{"formula": "NaH₃ZnO₃ (110) surface", "sg": "No. 106", "case": "d_slab = 7.6 Å", "xc": "DFT-PBEsol", "ionization energy [eV]": 6.20}
{"formula": "ordered PbS₀.₂₅Se₀.₇₅", "sg": "No. 123", "case": "neutral Se-on-Pb antisite defect (next to 4 S and 2 Se), 32 atoms per supercell, pure elements as reference", "xc": "DFT (r2SCAN)", "defect formation energy [eV]": 3.16}
{"formula": "VTe2", "sg": "P-3m1", "xc": "DFT (r2SCAN)", "density of states within about 0.4 eV of the Fermi level [states/eV per atom]": 0.722, "spin polarisation near the Fermi level [%]": 71.71, "largest spin moment on one atom [μB]": 1.618}
{"formula": "Rb₂LiAs", "sg": "No. 63", "xc": "PET-MAD-S 1.6+D3(BJ) (machine-learned potential)", "energy of formation [eV/atom]": -0.57}
{"formula": "Ga₂AlP₃", "sg": "No. 8", "xc": "HSE12s", "theoretical widest gap near the Fermi level [eV]": 2.233, "theoretical gap between filled and empty levels [eV]": 2.233}
{"formula": "CaZn₃RuO₆", "sg": "No. 167", "xc": "PBEsol+DMFT", "largest lasting moment of a d shell in the paramagnet [μB]": 1.731, "largest instantaneous moment of a d shell [μB]": 2.087}
{"formula": "Fe₅Ni₆Si", "sg": "No. 12", "case": "neutral Ni vacancy (next to 7 Fe, 4 Ni and 1 Si), 24-atom simulation cell", "xc": "DFT (r2SCAN)", "density of states within about 0.4 eV of the Fermi level [states/eV per atom]": 0.646, "spin polarisation near the Fermi level [%]": -50.69, "net spin moment of the cell [μB]": 35.52, "largest spin moment on one atom [μB]": 3.022}
{"formula": "ZnTe (100) surface", "sg": "No. 136", "case": "d_slab = 18.5 Å", "xc": "r²SCAN+SOC", "remark": "doubtful: it includes the strain energy of another functional's geometry", "surface energy [J/m2]": 0.19, "experiment": "ZnTe (F-43m): surface energy = 0.56 J/m² ((110) face, fracture energy, fracture experiments)"}
{"formula": "LuWN₃", "sg": "No. 15", "xc": "AM05", "theoretical band gap [eV]": 2.08}
{"formula": "ordered In₀.₇₅Al₀.₂₅As₀.₅Sb₀.₅", "sg": "No. 5", "case": "Si atom occupying an Al lattice site, 1 of 5 replaced", "xc": "hybrid DFT (HSE06)", "remark": "doubtful", "substitution energy [eV]": 1.50}
{"formula": "IrIn2BiO8", "sg": "Cmmm", "xc": "DFT-PBEsol", "remark": "not the ground state", "bulk modulus [GPa]": 161}
{"formula": "RuRh₃", "sg": "No. 221", "case": "neutral Ru vacancy, 32-atom simulation cell", "xc": "hybrid DFT (HSE06)", "density of states within about 0.4 eV of the Fermi level [states/eV per atom]": 0.865}